At the r2SCAN meta-GGA level, Rb$_2$SrF$_4$ [#61] shows a volume of 22.1 Å³ per atom.
At the r2SCAN meta-GGA level, Ti6TaCo5 [Immm] shows a states at the Fermi level of 0.56 per eV per atom.
At the r²SCAN+rVV10 level, CaInNpCl6 [P-31c] shows a hole mass (in the ab plane) of 40 m_e.
According to r2SCAN meta-GGA, Na$_2$Sm$_2$Ti$_3$O$_{10}$ [#139] has a formation energy of -3.24 eV per atom.
At the HSE06 hybrid DFT level, C$_{15}$H$_{15}$NSe$_2$ [#2] shows a calculated least direct gap of 3.88 eV and a calculated band gap with spin-orbit coupling of 3.80 eV.
According to r2SCAN meta-GGA, Cs$_3$Be$_2$PaO$_6$ [#164] has a formation energy of -2.69 eV per atom.
At the r2SCAN meta-GGA level, Hf$_2$InB [#194] shows an absorption of a small sphere in water (400 to 700 nm) of 16 μm²/μm³ and an absorption of a small sphere in water (700 to 1350 nm) of 7.7 μm²/μm³.
At the r2SCAN meta-GGA level, SrRuIrB$_2$ [#119] shows a field gradient Vzz (Sr) of -10.8 ×10²¹ V/m², a field gradient's asymmetry (Sr) of 0.00, a quadrupole coupling size (Sr) of 79.9 MHz, a highest NQR line (Sr) of 13.3 MHz, a field gradient Vzz (Ru) of 13.5 ×10²¹ V/m² and a field gradient's asymmetry (Ru) of 0.00.